Relaxed structures from a DFT study of these cases:
- an O vacancy with added N near the interface of amorphous Al2O3 on monolayer MoS2
- an O vacancy near the interface of amorphous Al2O3 on monolayer MoS2

They can include metastable forms and reference structures, such as a clean host or a free molecule. Learned potentials proposed many of the starting structures, and made any amorphous part.

A periodic cell (Al60H8Mo16NO93S32, charge -1), relaxed in HSE06+D3(BJ):
210
Lattice="12.6898 0 0 0 10.9897 0 0 0 19.6064" pbc="T T T"
S 3.601 1.757 1.593
S 6.769 1.755 1.595
S 9.939 1.755 1.604
S 1.998 4.495 1.62
S 5.179 4.495 1.596
S 8.354 4.499 1.597
S 11.533 4.502 1.598
S 0.423 7.241 1.578
S 3.602 7.233 1.589
S 6.768 7.242 1.601
S 9.934 7.253 1.595
S 2.022 9.985 1.603
S 5.19 9.991 1.591
S 8.354 9.992 1.598
S 11.496 9.993 1.609
S 0.4 1.774 1.653
Mo 2.014 0.843 3.128
Mo 5.182 0.835 3.129
Mo 8.35 0.834 3.134
Mo 11.517 0.829 3.149
Mo 3.595 3.582 3.141
Mo 6.767 3.583 3.137
Mo 9.944 3.595 3.137
Mo 2.008 6.336 3.13
Mo 5.18 6.321 3.137
Mo 8.358 6.329 3.133
Mo 11.529 6.338 3.126
Mo 0.406 9.066 3.117
Mo 3.611 9.062 3.126
Mo 6.772 9.08 3.135
Mo 9.932 9.077 3.146
Mo 0.415 3.603 3.17
S 2.001 9.972 4.617
S 0.423 1.75 4.684
S 3.599 1.743 4.662
S 6.764 1.75 4.674
S 9.934 1.76 4.667
S 2.016 4.516 4.688
S 5.18 4.492 4.678
S 8.355 4.499 4.678
S 11.516 4.539 4.676
S 0.416 7.247 4.672
S 3.595 7.241 4.673
S 6.768 7.245 4.67
S 9.95 7.243 4.675
S 5.182 9.994 4.669
S 8.35 9.996 4.684
S 11.527 9.982 4.68
H 1.995 10.614 6.61
H 8.199 7.085 6.769
H 9.054 2.003 7.084
O 11.457 3.409 7.278
H 3.217 2.285 7.358
O 2.252 2.583 7.392
N 11.62 6.565 7.506
O 2.289 10.86 7.495
O 8.422 6.945 7.695
O 10.468 9.198 7.692
O 12.357 0.597 7.843
O 4.74 2.015 7.791
O 9.454 1.635 7.872
O 0.721 8.883 7.873
O 6.63 4.54 7.99
Al 11.965 4.879 8.01
O 3.846 4.755 8.122
O 1.078 5.286 8.087
Al 10.221 7.531 8.098
Al 11.262 1.978 8.166
Al 0.601 7.089 8.21
Al 11.956 9.838 8.23
Al 1.339 1.267 8.259
O 2.746 7.568 8.264
Al 5.245 3.59 8.407
O 4.637 9.895 8.396
Al 2.184 4.019 8.496
Al 2.43 9.306 8.467
Al 7.097 6.061 8.586
O 5.59 7.104 8.585
Al 5.191 0.587 8.696
Al 3.922 6.396 8.753
O 6.848 1.074 9.149
O 0.514 2.698 9.245
Al 5.521 8.705 9.349
Al 8.571 1.396 9.411
O 2.368 1.058 9.691
O 11.557 4.761 9.792
O 10.064 7.194 9.832
O 10.877 1.892 9.924
O 0.213 7.281 9.986
O 12.018 9.882 10.017
O 9.368 0.025 10.169
O 5.274 3.378 10.199
O 2.647 3.711 10.173
O 6.877 9.326 10.246
O 2.159 9.603 10.239
O 7.581 6.159 10.288
O 4.875 0.511 10.511
O 3.688 6.143 10.519
O 8.045 2.571 10.635
Al 11.818 3.239 10.637
Al 11.49 6.346 10.628
Al 1.636 2.342 10.67
Al 11.227 0.268 10.812
Al 6.228 1.913 10.847
Al 3.143 0.082 10.937
O 4.641 8.557 10.873
Al 0.559 8.8 10.886
Al 4.001 4.438 11.099
Al 8.231 10.08 11.061
Al 8.935 7.115 11.254
O 0.15 0.903 11.405
Al 3.406 7.549 11.61
Al 5.644 9.941 11.709
O 0.51 3.219 11.838
Al 6.844 5.588 11.763
O 9.162 8.803 11.8
O 7.079 0.166 11.981
O 10.586 3.502 12.004
O 10.244 6.197 12.029
Al 8.871 3.117 12.055
O 1.747 7.896 12.118
O 2.623 1.638 12.165
O 12.564 5.671 12.226
O 5.325 4.956 12.279
O 12.057 8.427 12.325
O 3.914 10.313 12.42
O 10.634 10.812 12.492
O 5.898 2.269 12.605
O 2.876 4.374 12.637
O 7.722 4.302 12.662
O 7.754 6.777 12.701
Al 0.757 1.53 12.916
Al 10.972 4.927 13.034
Al 10.527 9.089 12.961
Al 1.003 4.421 13.078
Al 0.435 7.147 13.094
O 8.847 1.801 13.194
O 6.224 9.021 13.155
O 4.003 7.137 13.3
Al 7.108 1.242 13.586
Al 3.204 2.706 13.61
Al 10.337 1.035 13.696
Al 6.1 3.804 13.661
O 1.42 0.03 13.802
Al 3.155 10.843 13.852
Al 3.382 5.597 13.987
O 12.012 1.536 14.087
O 1.482 2.851 14.135
Al 8.133 5.712 14.058
O 1.548 5.872 14.125
Al 4.911 8.417 14.121
O 12.188 4.335 14.288
O 9.669 4.799 14.262
O 9.481 8.656 14.423
O 4.354 3.873 14.458
O 12.075 7.142 14.646
O 3.753 1.3 14.65
Al 7.497 9.143 14.713
O 6.892 2.607 14.794
O 6.581 5.241 14.772
O 6.961 10.903 14.769
O 3.677 9.515 14.915
O 11.73 9.762 14.954
Al 0.279 10.949 15.113
O 9.786 0.423 15.198
Al 12.605 2.829 15.368
O 6.032 8.245 15.451
Al 0.07 5.635 15.627
O 8.503 6.557 15.661
Al 10.174 7.108 15.696
O 3.647 5.851 15.785
Al 9.934 4.338 15.984
Al 12.546 8.378 15.977
Al 10.05 9.783 15.988
O 10.814 2.808 16.206
Al 4.454 4.329 16.209
O 1.17 9.621 16.2
O 0.523 1.3 16.261
Al 4.104 1.439 16.392
O 11.03 5.653 16.372
O 8.258 9.616 16.384
O 0.694 4.113 16.457
Al 7.129 5.507 16.541
Al 2.9 9.533 16.488
Al 7.09 0.018 16.601
Al 7.048 2.751 16.55
O 0.976 6.999 16.58
Al 9.868 1.384 16.658
O 8.364 4.126 16.734
O 10.894 8.323 16.744
O 3.387 3.02 16.801
O 5.758 1.31 16.857
O 5.938 4.086 17.016
O 8.178 1.436 17.114
Al 2.646 6.615 17.074
Al 5.594 8.07 17.138
O 3.032 0.205 17.194
O 3.658 8.134 17.282
O 10.575 10.978 17.468
Al 1.995 3.831 17.588
O 6.355 6.649 17.617
Al 1.388 0.799 17.68
O 5.973 9.773 17.658
H 11.348 10.849 18.041
O 2.625 5.302 18.181
H 5.481 10.2 18.361
O 1.571 2.378 18.554
O 0.358 10.854 18.683
H 0.637 10.124 19.231
H 1.058 2.387 19.378

A periodic cell (Al60H8Mo16NO93S32, charge +2, net moment 1 μB), relaxed in HSE06+D3(BJ):
210
Lattice="12.6898 0 0 0 10.9897 0 0 0 19.6064" pbc="T T T"
S 1.062 1.381 1.747
S 4.254 1.377 1.686
S 7.441 1.389 1.727
S 10.591 1.397 1.748
S 2.667 4.137 1.696
S 5.855 4.127 1.702
S 12.176 4.147 1.737
S 1.065 6.885 1.723
S 4.26 6.869 1.687
S 7.449 6.864 1.739
S 2.653 9.609 1.703
S 5.854 9.62 1.701
S 9.023 4.152 1.762
S 10.59 6.89 1.842
S 9.037 9.624 1.753
S 12.139 9.605 1.772
Mo 2.672 0.462 3.231
Mo 5.834 0.464 3.238
Mo 4.255 3.212 3.228
Mo 2.675 5.971 3.234
Mo 5.826 5.953 3.246
Mo 4.263 8.697 3.229
Mo 9.008 0.469 3.284
Mo 12.178 0.465 3.273
Mo 1.092 3.229 3.255
Mo 7.426 3.219 3.27
Mo 10.608 3.229 3.296
Mo 8.991 5.956 3.336
Mo 12.223 5.956 3.308
Mo 1.073 8.704 3.268
Mo 7.428 8.715 3.259
Mo 10.579 8.733 3.355
S 1.091 1.39 4.77
S 4.244 1.378 4.757
S 7.398 1.385 4.796
S 10.608 1.389 4.812
S 2.687 4.147 4.766
S 5.815 4.122 4.784
S 9 4.104 4.843
S 12.232 4.123 4.806
S 1.125 6.885 4.816
S 4.249 6.877 4.777
S 7.372 6.888 4.787
S 2.686 9.609 4.757
S 5.825 9.627 4.781
S 8.968 9.646 4.84
S 12.208 9.649 4.829
S 10.652 6.83 4.91
N 10.708 6.812 6.467
H 2.04 10.831 6.543
H 7.856 7.313 6.784
H 8.577 1.466 6.895
O 2.073 2.756 7.331
O 11.231 3.452 7.26
O 2.138 0.026 7.48
H 3.598 2.254 7.47
O 10.507 9.228 7.623
O 9.115 1.527 7.687
O 8.132 7.25 7.714
O 12.19 0.696 7.779
O 4.558 2.143 7.78
Al 10.864 1.918 7.915
O 0.685 8.895 7.851
O 6.591 4.664 8.005
O 3.857 4.937 7.988
O 0.904 5.427 8.01
Al 9.862 7.709 8.014
Al 1.165 1.473 8.149
Al 11.957 9.925 8.209
Al 2.254 4.2 8.255
O 2.699 7.663 8.338
Al 5.214 3.74 8.415
Al 12.196 4.313 8.362
Al 0.947 7.209 8.393
O 4.405 9.981 8.392
Al 2.43 9.506 8.46
Al 6.979 6.197 8.62
O 5.502 7.253 8.576
Al 5.042 0.658 8.706
Al 3.924 6.506 8.776
O 6.657 1.234 9.058
O 0.285 2.891 9.19
Al 8.431 1.506 9.377
Al 5.368 8.826 9.368
O 2.067 1.237 9.667
O 10.463 1.977 9.677
O 9.98 7.164 9.662
O 11.41 4.74 9.844
O 0.038 7.334 9.886
O 2.547 3.956 9.985
O 11.892 10.007 9.99
O 9.117 0.044 10.111
O 5.121 3.495 10.166
O 6.693 9.467 10.236
O 1.979 9.766 10.192
O 7.439 6.283 10.304
O 4.651 0.68 10.446
O 3.595 6.254 10.492
O 7.843 2.631 10.63
Al 1.546 2.666 10.567
Al 11.356 6.339 10.619
Al 10.861 0.29 10.73
Al 11.566 3.048 10.708
Al 2.92 0.285 10.914
Al 6.054 2.008 10.853
O 4.451 8.675 10.853
Al 0.391 8.886 10.863
Al 3.87 4.559 11.091
Al 8.04 10.146 11.126
Al 8.799 7.186 11.23
O 12.21 1.311 11.336
Al 3.264 7.633 11.613
O 0.388 3.39 11.749
O 9.053 8.854 11.743
Al 5.426 10.044 11.739
Al 6.69 5.711 11.788
O 10.067 6.21 11.922
O 6.849 0.268 11.967
O 2.383 1.788 12.045
O 10.376 3.511 12.02
O 1.579 7.964 12.018
Al 8.643 3.196 12.062
O 12.385 5.781 12.172
O 5.161 5.077 12.261
O 11.895 8.512 12.258
O 3.713 10.485 12.365
O 10.345 10.881 12.447
O 5.67 2.375 12.588
O 2.714 4.457 12.559
O 7.524 4.395 12.657
O 7.619 6.883 12.707
Al 0.499 1.704 12.799
Al 0.823 4.538 13.044
Al 10.771 4.99 13.004
Al 10.408 9.193 13.037
Al 0.274 7.233 13.055
O 6.008 9.098 13.143
O 8.602 1.878 13.188
O 3.823 7.219 13.282
O 1.169 0.144 13.612
Al 10.113 1.132 13.648
Al 6.873 1.339 13.599
Al 2.998 2.799 13.57
Al 5.896 3.911 13.659
Al 2.908 10.918 13.809
O 11.794 1.633 14.023
Al 3.207 5.676 13.974
O 1.27 2.955 14.059
Al 7.93 5.824 14.084
O 1.388 5.974 14.051
Al 4.713 8.49 14.134
O 11.997 4.438 14.235
O 9.473 4.927 14.238
O 4.133 3.976 14.433
O 9.249 8.731 14.421
O 3.501 1.381 14.601
O 11.902 7.226 14.573
Al 7.293 9.228 14.732
O 11.511 9.824 14.747
O 6.66 2.705 14.782
O 6.366 5.348 14.757
O 3.429 9.582 14.85
O 6.743 10.984 14.757
Al 0.036 0.071 14.967
O 9.594 0.514 15.162
Al 12.386 2.921 15.325
O 5.825 8.34 15.458
Al 12.535 5.733 15.606
O 8.272 6.654 15.689
Al 9.925 7.221 15.716
O 3.439 5.943 15.77
Al 12.347 8.468 15.868
Al 9.717 4.446 15.968
Al 9.82 9.893 15.97
O 0.928 9.74 16.083
O 0.308 1.372 16.167
O 10.6 2.914 16.15
Al 4.225 4.415 16.206
O 10.815 5.772 16.342
Al 3.869 1.523 16.355
O 0.475 4.204 16.403
Al 2.658 9.612 16.433
O 8.047 9.717 16.386
Al 6.825 2.844 16.54
O 0.769 7.104 16.524
Al 6.863 0.113 16.596
Al 9.651 1.494 16.617
Al 6.895 5.599 16.552
O 8.144 4.22 16.708
O 10.724 8.461 16.676
O 5.525 1.401 16.826
O 3.153 3.103 16.767
O 5.714 4.179 17.002
O 2.794 0.28 17.133
O 7.961 1.529 17.081
Al 2.425 6.698 17.054
Al 5.365 8.168 17.146
O 3.422 8.233 17.25
O 10.387 0.098 17.413
Al 1.133 0.856 17.609
Al 1.754 3.907 17.557
O 6.119 6.743 17.626
O 5.748 9.878 17.647
H 11.127 10.966 18.024
O 2.374 5.381 18.16
H 5.187 10.348 18.266
O 1.271 2.442 18.484
O 0.2 10.899 18.7
H 0.31 9.964 18.854
H 1.087 2.397 19.43

A periodic cell (Al60H8Mo16NO93S32, charge +3), relaxed in HSE06+D3(BJ):
210
Lattice="12.6898 0 0 0 10.9897 0 0 0 19.6064" pbc="T T T"
S 1.01 1.416 1.739
S 4.206 1.409 1.669
S 7.396 1.429 1.711
S 10.547 1.442 1.74
S 2.619 4.165 1.679
S 5.805 4.157 1.682
S 12.128 4.184 1.736
S 1.018 6.914 1.697
S 4.211 6.895 1.663
S 7.395 6.897 1.705
S 2.603 9.641 1.683
S 5.811 9.652 1.681
S 8.993 9.673 1.721
S 12.085 9.651 1.75
S 8.977 4.199 1.758
S 10.546 6.926 1.838
Mo 2.623 0.493 3.214
Mo 5.79 0.499 3.22
Mo 4.206 3.244 3.212
Mo 1.056 3.262 3.249
Mo 2.624 5.998 3.215
Mo 5.78 5.984 3.225
Mo 1.029 8.715 3.243
Mo 4.215 8.727 3.203
Mo 7.384 8.727 3.231
Mo 8.961 0.508 3.272
Mo 12.13 0.499 3.267
Mo 7.372 3.257 3.257
Mo 10.562 3.265 3.292
Mo 8.928 6.017 3.329
Mo 12.185 6 3.314
Mo 10.519 8.788 3.32
S 4.198 1.407 4.739
S 2.639 9.634 4.731
S 1.054 1.421 4.763
S 7.344 1.422 4.782
S 10.561 1.429 4.803
S 8.94 4.146 4.833
S 12.196 4.148 4.805
S 2.647 4.178 4.758
S 5.763 4.158 4.77
S 1.094 6.918 4.814
S 4.201 6.91 4.754
S 7.309 6.925 4.786
S 5.784 9.651 4.753
S 8.927 9.671 4.808
S 12.148 9.661 4.793
S 10.618 6.756 4.931
N 10.679 6.847 6.435
H 1.97 10.78 6.551
H 7.84 7.36 6.812
H 8.59 1.511 6.909
O 2.083 2.752 7.313
O 11.255 3.447 7.256
O 2.141 0.012 7.469
H 3.622 2.243 7.465
O 10.528 9.205 7.596
O 9.138 1.522 7.694
O 8.139 7.252 7.727
O 12.201 0.685 7.767
O 4.579 2.134 7.771
O 0.697 8.881 7.836
Al 10.886 1.919 7.937
O 6.604 4.661 7.993
O 3.871 4.931 7.983
O 0.917 5.421 8.004
Al 9.865 7.701 8.037
Al 1.183 1.467 8.149
Al 11.978 9.915 8.211
Al 2.27 4.189 8.254
O 2.716 7.658 8.339
Al 5.23 3.732 8.419
Al 12.217 4.301 8.374
Al 0.967 7.202 8.406
O 4.414 9.976 8.396
Al 2.451 9.502 8.469
Al 6.987 6.186 8.633
O 5.515 7.246 8.578
Al 5.06 0.652 8.713
Al 3.937 6.497 8.783
O 6.676 1.227 9.052
O 0.301 2.874 9.183
Al 8.444 1.496 9.387
Al 5.379 8.819 9.377
O 2.096 1.231 9.657
O 10.479 1.97 9.688
O 9.998 7.155 9.67
O 11.426 4.728 9.85
O 0.052 7.327 9.888
O 2.56 3.945 9.982
O 11.896 9.992 9.984
O 9.133 0.029 10.111
O 5.136 3.487 10.166
O 6.708 9.457 10.239
O 1.984 9.763 10.192
O 7.454 6.271 10.313
O 4.668 0.677 10.449
O 3.607 6.243 10.495
O 7.856 2.619 10.639
Al 1.563 2.653 10.57
Al 11.375 6.327 10.633
Al 10.874 0.277 10.74
Al 11.577 3.038 10.725
Al 2.937 0.279 10.919
Al 6.068 1.999 10.865
O 4.46 8.666 10.857
Al 0.405 8.877 10.872
Al 3.883 4.548 11.096
Al 8.055 10.136 11.133
O 12.229 1.296 11.336
Al 8.808 7.175 11.252
Al 3.28 7.618 11.623
O 0.402 3.379 11.749
Al 6.703 5.699 11.799
O 9.068 8.845 11.751
Al 5.441 10.032 11.751
O 10.082 6.197 11.928
O 6.862 0.258 11.972
O 2.394 1.775 12.043
O 10.388 3.501 12.03
O 1.594 7.955 12.021
Al 8.655 3.184 12.075
O 12.401 5.771 12.175
O 5.174 5.064 12.264
O 11.91 8.502 12.26
O 3.729 10.477 12.368
O 10.358 10.871 12.453
O 5.683 2.365 12.596
O 2.728 4.442 12.561
O 7.536 4.384 12.668
O 7.632 6.871 12.718
Al 0.516 1.689 12.804
Al 0.837 4.526 13.047
Al 10.783 4.981 13.015
Al 10.426 9.183 13.048
Al 0.292 7.223 13.06
O 8.614 1.866 13.2
O 6.022 9.085 13.151
O 3.839 7.204 13.289
O 1.186 0.132 13.619
Al 6.886 1.327 13.609
Al 3.013 2.787 13.572
Al 10.127 1.121 13.656
Al 5.91 3.9 13.666
Al 2.925 10.903 13.814
O 11.81 1.621 14.027
Al 3.219 5.662 13.982
O 1.285 2.942 14.06
Al 7.941 5.813 14.098
O 1.402 5.962 14.056
Al 4.728 8.473 14.144
O 12.012 4.428 14.238
O 9.486 4.92 14.248
O 4.148 3.966 14.435
O 9.266 8.72 14.432
O 3.519 1.369 14.601
O 11.919 7.217 14.576
Al 7.308 9.215 14.743
O 11.531 9.81 14.75
O 6.671 2.694 14.792
O 6.377 5.337 14.772
O 6.761 10.971 14.766
O 3.44 9.564 14.853
Al 0.048 0.064 14.97
O 9.616 0.501 15.174
Al 12.402 2.912 15.328
O 5.842 8.323 15.467
Al 12.552 5.725 15.608
O 8.285 6.646 15.702
Al 9.939 7.213 15.726
O 3.451 5.926 15.783
Al 12.363 8.459 15.869
Al 9.734 4.439 15.977
Al 9.833 9.88 15.979
O 0.937 9.739 16.113
O 0.321 1.362 16.173
O 10.618 2.906 16.157
Al 4.254 4.402 16.203
O 10.832 5.765 16.349
Al 3.891 1.516 16.353
O 0.493 4.196 16.405
Al 2.673 9.598 16.438
O 8.063 9.705 16.399
Al 6.844 2.836 16.549
O 0.787 7.098 16.527
Al 6.881 0.104 16.604
Al 9.668 1.488 16.623
Al 6.913 5.593 16.567
O 8.162 4.212 16.722
O 10.742 8.454 16.686
O 5.543 1.391 16.838
O 3.176 3.097 16.771
O 5.734 4.171 17.02
O 2.822 0.269 17.133
O 7.979 1.521 17.092
Al 2.44 6.686 17.063
Al 5.383 8.159 17.155
O 3.439 8.222 17.262
O 10.398 0.094 17.433
Al 1.161 0.841 17.603
Al 1.776 3.902 17.552
O 6.142 6.739 17.649
O 5.766 9.871 17.66
H 11.139 10.975 18.042
O 2.371 5.377 18.182
H 5.152 10.363 18.207
O 1.306 2.429 18.482
H 0.292 9.93 18.709
O 0.272 10.884 18.742
H 0.999 2.413 19.393
